With r²SCANh, we obtain for Rb4Hf4Ge3O16 (space group Pc) an ε_s of 8.5.
With r²SCAN+rVV10, we obtain for NaCuMo2N4 (space group R-3m) (remark: the magnetic order is undecided) a site magnetic moment (max.) of 0.21 Bohr magnetons, a spontaneous magnetization of 0.05 T, an abs((N_↑ − N_↓)/(N_↑ + N_↓)) at E_F of 9 % and an energetic preference for ferromagnetism over the lowest-lying alternative ordering of 3 meV per magnetic atom.
Calculations on Te2Se (space group P21212) with r2SCAN yield a shear elastic modulus of 6 GPa and a Young's modulus of 15 GPa.
Calculations on CaB2O4-I with r2SCAN yield an α_V/3 at room temperature (r2SCAN, full QHA) of 10.5 ppm/°C, a fraction of the positive contribution to thermal expansion canceled by modes with negative Grüneisen parameters at room temperature (r2SCAN) of 1 % and an absolute deviation of the average CLTE at room temperature from 17 × 10⁻⁶/K, calculated with r²SCAN of 7.0 ppm/°C.